Calculated properties

Calculations on Nb substituting for Ti (site 2 of 2) in Ta5Ti3C8 (space group C222) (1 in 6) with r2SCAN yield a lattice parameter along the a axis of 6.261 angstrom, a b-axis lattice constant of 8.847 angstrom, a unit cell dimension c of 6.259 angstrom, an average bond length at the dopant site (6 nearest neighbors) of 2.226 angstrom and a per-atom volume change ΔV/V0 of 0.657 %.

Calculations on monoclinic ZrVS4 (space group #7) with PBEsol yield a lattice parameter along the a axis of 5.933 angstrom, a b-axis lattice constant of 6.019 angstrom and a unit cell dimension c of 6.210 angstrom.

Calculations on Al incorporated on the Si sublattice (Al_Si) (site 1 of 2) in monoclinic PtPdSi2 (space group #11) (6.25% Al-doped, at a (100) biaxial strain of -2% (ordered structure's axes)) with PBEsol yield a lattice parameter along the a axis of 5.674 angstrom, a b-axis lattice constant of 3.480 angstrom, a unit cell dimension c of 5.864 angstrom, an average bond length at the dopant site (8 nearest neighbors) of 2.605 angstrom and a per-atom volume change ΔV/V0 of 0.079 %.

With r2SCAN, we obtain for substitutional Lu (Lu_Ag) (site 2 of 2) in 4H hexagonal silver (1-in-36 replacement) a lattice parameter along the a axis of 2.917 angstrom, a unit cell dimension c of 9.517 angstrom, an average bond length at the dopant site (12 nearest neighbors) of 2.953 angstrom and a per-atom volume change ΔV/V0 of 1.231 %.

With r2SCAN, we obtain for tetragonal V5W2Cr (space group #139) a lattice parameter along the a axis of 4.259 angstrom and a unit cell dimension c of 12.00 angstrom.

With r2SCAN+D3(BJ), we obtain for triclinic AgCN4H4 (space group #2) a lattice parameter along the a axis of 5.634 angstrom, a b-axis lattice constant of 5.952 angstrom and a unit cell dimension c of 6.344 angstrom.

Calculations on Al incorporated on the Cd sublattice (Al_Cd) in orthorhombic Fr2CdSe2 (space group #72) (1-in-6 replacement) with r2SCAN yield a lattice parameter along the a axis of 7.820 angstrom, a b-axis lattice constant of 14.88 angstrom, a unit cell dimension c of 7.077 angstrom, an average bond length at the dopant site (4 nearest neighbors) of 2.434 angstrom and a per-atom volume change ΔV/V0 of 1.133 %.

With r2SCAN, we obtain for Nb incorporated on the Ta sublattice (Nb_Ta) in AlB2-type tantalum diboride (space group #191) (1-in-8 replacement) a lattice parameter along the a axis of 3.092 angstrom, a unit cell dimension c of 3.317 angstrom, an average bond length at the dopant site (12 nearest neighbors) of 2.440 angstrom and a per-atom volume change ΔV/V0 of 0.119 %.